Task: estimate the DD-RSH-CAM result for the N(S) defect in CuAlSeS (I2_12_12_1) (remark: further charges may be stable).
Answer: charge-state transition level (0/-) referenced to the VBM 1.46 eV and charge-state transition level (0/-) under the CBM 1.89 eV

Q: What does r2SCAN+rVV10 give for Cr3Nb5Se20 (Pm)?
A: The E_exfol is 25.7 meV/Å², the exfoliation energy is 68 meV atom⁻¹, the N(EF) of the monolayer is 0.20 per eV per atom, the vacuum level shift ΔE_vac across the layer is 0.07 eV and the net magnetic moment of the monolayer is 8.98 μB per formula unit.

Task: estimate the r2SCAN+U result for a (110) slab of HfMoO4 (C2/m) (O-terminated, with Mo beneath, from the bulk band edges).
Answer: electron affinity χ 4.65 eV

Q: What does r2SCAN+rVV10 give for SnGeO3 (P2_1/c)?
A: The E_exfol is 11.5 meV/Å², the exfoliation energy is 30 meV atom⁻¹, the interlayer binding energy for an energetically more favourable stacking is 14.8 meV/Å² and the ionisation energy of the monolayer is 6.15 eV.

Q: What does r2SCAN+U give for a (11-20) slab of 2H delafossite silver cobalt oxide (AgCoO2-terminated, with AgCoO2 beneath, from the bulk band edges)?
A: The ionisation energy is 5.52 eV.

Q: What does r2SCAN meta-GGA give for the v(Ba)^× defect in BST50 (I4mm) (Ba-rich limit)?
A: The formation energy E_f is 9.30 eV.

Q: What does r2SCAN meta-GGA give for a substitutionally disordered alloy of GdLaSn2O7 (Fd-3m)?
A: The mixing energy is 1.4 meV atom⁻¹, the enthalpic interaction parameter is 0.030 eV per shared site, the net spin magnetic moment per atom is 0.00 Bohr magnetons per atom, the density is 7.20 g/cc and the excess volume relative to Vegard's law is 0.0 %.

Task: estimate the r2SCAN meta-GGA result for the (110) surface of beta-MoGe2 (I4/mmm) (ending in MoGe2 over MoGe2).
Answer: outward relaxation of surface Mo atoms relative to the slab center -0.15 Å and outward relaxation of surface Ge atoms relative to the slab center 0.04 Å